Relaxed structures from a DFT study of C on O's site next to Hf on Zr's site in ZrO2 (P21/c); on the O site with 4 Zr at a mean 2.21 Å

They can include metastable forms, forms that only their symmetry keeps from distorting, and reference structures, such as a clean host or a free molecule. Many lattices were held, and may come from another functional. Learned potentials proposed many of the starting structures, and made any amorphous part.

A supercell with the defect (1 C, 1 Hf, 95 O and 47 Zr atoms, charge -1, net moment 1 μB), relaxed in HSE06:
144
Lattice="-4.2917 -10.4497 -5.2508 4.2917 -10.4497 5.2508 -11.1685 5.2249 5.2802" pbc="T T T"
Zr -3.391 -10.175 -3.726
O -4.969 -9.087 -2.727
O -4.497 -11.791 -2.473
O -4.494 -6.562 -2.497
O -2.612 -14.77 -1.842
O -7.777 -9.551 -1.817
O -2.61 -9.543 -1.779
O -2.615 -4.325 -1.845
Zr -6.062 -10.677 -1.518
Zr -6.068 -5.45 -1.519
Zr -3.819 -13.284 -1.106
Zr -8.974 -8.063 -1.084
Zr -3.818 -8.058 -1.085
O -2.116 -17.372 -0.784
O -7.264 -12.162 -0.768
O -2.102 -12.171 -0.792
O -12.351 -7.006 -0.823
O -7.259 -6.944 -0.78
O -2.107 -6.936 -0.779
O -0.244 -19.558 -0.13
O -5.384 -14.402 -0.117
O -0.229 -14.395 -0.129
O -10.52 -9.195 -0.104
O -5.383 -9.182 -0.106
O -0.222 -9.187 -0.115
O -10.538 -3.959 -0.104
O -5.41 -3.961 -0.119
O -0.225 -4.019 -0.132
O -4.931 -11.719 0.141
O -10.071 -6.494 0.15
O -4.929 -6.494 0.133
O -3.053 -13.959 0.796
O -8.2 -8.733 0.811
O -3.061 -8.722 0.821
O -13.349 -3.474 0.811
O -8.21 -3.512 0.808
O -3.072 -3.538 0.764
Zr -1.337 -18.056 1.103
Zr -6.496 -12.838 1.117
Zr -1.342 -12.839 1.1
Zr -11.661 -7.608 1.117
Zr -6.493 -7.616 1.114
Zr -1.335 -7.621 1.11
Zr -11.639 -2.384 1.122
Zr -6.493 -2.399 1.111
Zr -1.339 -2.372 1.078
Zr -4.249 -15.449 1.533
Zr 0.912 -15.448 1.522
Zr -9.402 -10.226 1.543
Zr -4.25 -10.228 1.537
Zr 0.915 -10.235 1.536
Zr -9.404 -5.007 1.548
Zr -4.242 -5.002 1.53
Zr 0.905 -5.002 1.514
Zr -4.245 0.217 1.539
O -2.541 -16.565 1.842
O -2.542 -11.344 1.836
O -7.685 -6.121 1.849
O -2.533 -6.124 1.844
O -7.682 -0.905 1.837
O -7.688 -11.342 1.851
O -12.805 -6.096 1.863
O -2.563 -0.908 1.867
O -5.81 -14.329 2.514
O -0.664 -14.334 2.5
O -10.966 -9.103 2.521
O -5.813 -9.106 2.519
O -0.661 -9.112 2.51
O -10.96 -3.877 2.531
O -5.81 -3.886 2.516
O -0.649 -3.889 2.506
O -5.813 1.342 2.515
O -0.221 -11.795 2.749
O -5.352 -17.02 2.76
O -10.509 -11.787 2.775
O -5.361 -11.791 2.767
O -10.492 -6.566 2.78
O -5.358 -6.574 2.763
O -0.204 -6.573 2.753
O -10.51 -1.347 2.774
O -5.359 -1.35 2.765
O -8.624 -14.778 3.437
O -3.487 -14.78 3.428
O -3.487 -9.561 3.438
O -8.633 -9.547 3.434
O 1.671 -9.545 3.423
O -8.63 -4.333 3.439
O -3.477 -4.324 3.424
O -8.631 0.846 3.435
Zr -6.927 -15.909 3.743
Zr -6.922 -10.666 3.745
Zr -1.773 -10.675 3.736
Zr -6.921 -5.448 3.743
Zr -1.766 -5.443 3.727
Zr -6.929 -0.226 3.743
Zr -12.079 -10.667 3.752
Zr -12.079 -5.448 3.755
Zr -12.074 -0.231 3.756
Zr -9.826 -13.282 4.169
Zr -4.682 -13.288 4.166
Zr 0.465 -13.296 4.153
Zr -9.832 -8.055 4.172
Zr -4.676 -8.058 4.167
Zr 0.479 -8.062 4.158
Zr -9.83 -2.841 4.181
Zr -4.676 -2.835 4.167
Hf -9.845 2.399 4.169
O -8.112 -12.156 4.474
O -2.97 -12.174 4.463
O 2.11 -12.136 4.46
O -8.117 -6.937 4.484
O -2.963 -6.944 4.466
O -8.11 -1.737 4.48
O -6.239 -9.18 5.146
O -1.091 -9.179 5.135
O -6.239 -3.962 5.146
O -10.943 -11.698 5.401
O -5.783 -11.72 5.394
O -0.651 -11.719 5.386
O -10.94 -6.497 5.407
O -5.784 -6.496 5.387
O -0.637 -6.489 5.382
O -10.93 -1.302 5.408
O -5.787 -1.279 5.401
C -10.861 3.949 5.411
O -9.062 -8.736 6.062
O -3.911 -8.727 6.065
O 1.239 -8.73 6.053
O -9.055 -3.525 6.07
O -3.912 -3.508 6.059
O -9.058 1.705 6.053
Zr -7.352 -7.614 6.377
Zr -2.198 -7.614 6.364
Zr -7.352 -2.396 6.379
Zr -5.098 -10.229 6.805
Zr -5.11 -5.007 6.799
O -8.547 -11.344 7.104
O -8.555 -6.138 7.128
O -3.386 -6.11 7.085
O -8.55 -0.905 7.111
O -6.669 -9.102 7.777
O -6.663 -3.879 7.778
O -6.207 -6.572 8
Zr -7.782 -5.459 9.044
